Q: What does r²SCAN+D3(BJ) give for In7GaTe4Se4 in #6 ([100] axis strained by +2%, remaining dimensions unchanged)?
A: The average nearest-neighbour interatomic distance is 2.693 Å, the shortest Ga–neighbor distance in the first coordination shell is 2.526 Å and the longest Ga bond length in the first coordination shell is 2.641 Å.

Task: estimate the r2SCAN result for trigonal tellurium in #152 (+1% isotropic strain within the (0001) plane).
Answer: strain energy 0.220 meV/atom and ⟨σ∥⟩ (tension positive) 0.152 GPa

When unstrained CaH12O6Br2 (P321) is measured, a = 8.164, c = 4.016 Å (single crystal, X-ray diffraction) and the density is 2.295 g/cm³.
Q: What does PBEsol give for CaH12O6Br2 in #150 (-1% axial strain in the [0001] direction)?
A: The cell parameter a is 8.017 Å, the unit cell dimension c is 3.882 Å, the ρ_calc is 2.367 g/cm³, the average nearest-neighbour interatomic distance is 1.183 Å, the shortest Ca–neighbor distance in the first coordination shell is 2.430 Å and the longest Ca bond length in the first coordination shell is 2.550 Å.

Q: What does PBEsol give for CdZn2SSe2 in P3m1 (at 1 GPa) (remark: without LO-TO splitting)?
A: The highest phonon wavenumber at q = 0 (without LO–TO splitting) is 317 cm^-1.

Task: estimate the PBEsol result for InAgO in #67.
Answer: ρ_calc 7.400 g/cm³, average nearest-neighbour interatomic distance 2.154 Å, cell parameter a 6.899 Å and mean Ag-site bond distance (CN = 2) 2.107 Å

Q: What does HSE06@PBE give for CdZnS2 in #156 (+2% isotropic strain within the (10-10) plane)?
A: The theoretical band gap is 2.13 eV.

Q: What does PBEsol give for Mg6ZnS7 in #166?
A: The electron effective mass m* is 0.40 m₀.

Q: What does PBE give for LaAgO2 in #187?
A: The ΔEf is -2.00 eV atom⁻¹.

Q: What does MACE-MPA-0 (machine-learned potential) give for Pt3Al7 in #229?
A: The cell volume per atom is 16.8 Å^3/atom.

Task: estimate the PBEsol result for PtNi7Ge2Si6 in #6 (-1.2% isotropic strain within the (010) plane).
Answer: near-Fermi-level density of states (DOS, window half-width ≈ 0.4 eV) 0.279 states/eV per atom, strain energy 2.023 meV/atom and ⟨σ∥⟩ (tension positive) -1.729 GPa

Measurements on unstrained MnSe (Fm-3m) find a density of 5.59 g/cm³. Measurements on unstrained MnSe (NiAs type, P63/mmc) find a = 3.87, c = 6.3 Å (powder, 4.2 K, neutron diffraction).
Q: What does PBE give for NiAs-type MnSe in P63/mmc (-0.5% uniaxial strain along [1-100])?
A: The cell parameter a is 3.775 Å, the unit cell dimension c is 6.180 Å, the ρ_calc is 5.811 g/cm³, the average nearest-neighbour interatomic distance is 2.670 Å, the shortest Se–neighbor distance in the first coordination shell is 2.670 Å and the longest Se bond length in the first coordination shell is 2.677 Å.

Task: estimate the r²SCAN+rVV10 result for Ca6AuIn in #12 (remark: doubtful: it includes the strain energy of another functional's geometry).
Answer: ΔEf -0.29 eV atom⁻¹

Q: What does PET-OMAD-S (machine-learned potential) give for W4Nb in #166?
A: The ΔEf is -0.03 eV atom⁻¹.

Task: estimate the PBEsol result for Sn2SSe in #123 (+1.6% axial strain in the [100] direction) (remark: without LO-TO splitting).
Answer: highest phonon wavenumber at q = 0 (without LO–TO splitting) 98 cm^-1

Q: What does PBE give for Ba2TiVO6 in #123?
A: The cell volume per atom is 12.7 Å^3/atom.

Q: What does r2SCAN give for SrTiNi2Zn in #38?
A: The cell parameter a is 3.237 Å, the unit-cell parameter b is 3.771 Å, the unit cell dimension c is 15.05 Å, the ρ_calc is 5.753 g/cm³, the average nearest-neighbour interatomic distance is 2.486 Å and the shortest Sr–neighbor distance in the first coordination shell is 3.011 Å.